{"compound": "non-crystalline In–Ga–Zn oxide with [In]:[Ga]:[Zn] = 2:1:1", "system": "Zn atom (bonded to 4 O; 3.66 Å from the defect) at an O vacancy holding one H (charge +1; as H on metal; the missing O was bonded to 3 In and 1 Zn; nearest metals Zn at 1.9 Å, In at 2.1 Å, In at 2.5 Å, In at 2.6 Å and Zn at 3.5 Å)", "method": "LAK on r2SCAN geometries", "remark": "such values missed their lab check; a learned potential made the glass", "QCC C_Q for Zn-67 [MHz]": -9.1}
{"compound": "amorphous In-Ga-Zn oxide (In:Ga:Zn = 1:3:2)", "system": "O atom (bonded to 2 In, 1 Ga and 1 Zn; 3.91 Å from the defect) at an O vacancy (charge +2; the missing O was bonded to 1 In and 2 Ga; nearest metals Ga at 2.2 Å, In at 2.6 Å, Ga at 3.0 Å, Zn at 3.4 Å and In at 3.5 Å)", "method": "LAK on r2SCAN geometries", "remark": "such values missed their lab check; a learned potential made the glass; includes a lasting rearrangement of the glass", "C_Q(¹⁷O) [MHz]": -2.73}